Calculated properties

| Formula | System | Method | Remark | ⁶⁹Ga quadrupole coupling constant [MHz] |
|---|---|---|---|---|
| GaN | copper incorporated on the gallium sublattice (Cu_Ga), charge 0, spin 1, about Cs symmetry, nucleus: Ga with 4 N at 1.94 to 1.96 Å, 3.23 Å from the atom with the most spin | DD-PBE0 on HSE06 geometries | the sign means little, as η is near 1 | 4.52 |